| Crystal | Case | Method | Remark | Energy of the quartet relative to the doublet [kJ/mol] |
|---|---|---|---|---|
| gaseous Ir(OOH)F5 | - | ωB97M-V//ωB97X-D3(BJ) | spin-contaminated; strong spin-orbit coupling is left out | 11.9 |
| gaseous Ni(CH3NC(CH3)NCH2)(Me-amd) | Me-amd: N,N'-dimethylacetamidinate | ωB97M-V//ωB97X-D3(BJ) | spin-contaminated | 36.3 |